According to DFT (PBEsol), MnGaS2I (space group P2/m) has a formation energy from the elements of -0.33 eV atom⁻¹.

According to DFT-LDA, GeSn<sub>5</sub> (space group P3m1) (remark: doubtful: it includes the strain energy of another functional's geometry) has a formation energy from the elements of 0.03 eV atom⁻¹.

According to optB88-vdW, AuBiCl<sub>4</sub> (space group C2/m) has a formation energy from the elements of -0.75 eV atom⁻¹.

At the rev-vdW-DF2 level, CdSnO2 (space group P4mm) shows a formation energy from the elements of -1.12 eV atom⁻¹.